Computed values

Formula  Space group  System  Functional  Result
Co4NiCu5  #8  -  PET-OMat-S (machine-learned potential)  lowest Γ-point phonon frequency excluding acoustic modes (imaginary reported as negative) 80.76 cm⁻¹
Ge3Si3N8  #146  -1.5% biaxial strain in the (0001) plane  PBEsol  lowest Γ-point phonon frequency excluding acoustic modes (imaginary reported as negative) 168.3 cm⁻¹; average high-frequency dielectric constant 5.137; static refractive index n(0) averaged over directions 2.267; optical anisotropy Δn (n_e − n_o) 0.036
BaHgGe  #194  -  PBEsol  lowest Γ-point phonon frequency excluding acoustic modes (imaginary reported as negative) -33.34 cm⁻¹
Ta8Re  #139  -  r²SCAN  lowest Γ-point phonon frequency excluding acoustic modes (imaginary reported as negative) 84.99 cm⁻¹
Ti2SiGeO8  #119  -  SevenNet-l3i5+D3(BJ) (machine-learned potential)  lowest Γ-point phonon frequency excluding acoustic modes (imaginary reported as negative) 125.8 cm⁻¹
C10H12N2  #2  -  r2SCAN+D3(BJ)  lowest Γ-point phonon frequency excluding acoustic modes (imaginary reported as negative) 51.52 cm⁻¹
PdRu8  #139  -  GFN1-xTB (tight binding)  lowest Γ-point phonon frequency excluding acoustic modes (imaginary reported as negative) 48.33 cm⁻¹
Cu3In2  #164  -  MACE-MPA-0 (machine-learned potential)  lowest Γ-point phonon frequency excluding acoustic modes (imaginary reported as negative) 74.47 cm⁻¹
AgRa2ReO6  #225  -  PBEsol  lowest Γ-point phonon frequency excluding acoustic modes (imaginary reported as negative) -101.2 cm⁻¹
ZrSnPtSe6  #156  -  rVV10  lowest Γ-point phonon frequency excluding acoustic modes (imaginary reported as negative) 22.04 cm⁻¹
AgInTe2  #156  -  r²SCAN  lowest Γ-point phonon frequency excluding acoustic modes (imaginary reported as negative) 23.87 cm⁻¹
Na2AgAuS2  #187  -  HSE06  lowest Γ-point phonon frequency excluding acoustic modes (imaginary reported as negative) -27.77 cm⁻¹
KTiTe2  R3m  -  HSE06  lowest Γ-point phonon frequency excluding acoustic modes (imaginary reported as negative) 60.69 cm⁻¹
CuMnZrS4  #74  -  PET-OMat-S (machine-learned potential)  lowest Γ-point phonon frequency excluding acoustic modes (imaginary reported as negative) 50.06 cm⁻¹
Na2LaYSe4  P2/m  -  PBEsol  lowest Γ-point phonon frequency excluding acoustic modes (imaginary reported as negative) 58.71 cm⁻¹
HfSnSe4  #164  -1% biaxial strain in the (0001) plane  r2SCAN+D3(BJ)  lowest Γ-point phonon frequency excluding acoustic modes (imaginary reported as negative) 20.25 cm⁻¹